Simulation summary

Within LDA, Fe9CoPt2 intermetallic [P2/m] (+3.6% shear strain between [001] and [010]) is found to have a calculated electronic band gap of 0.00 eV.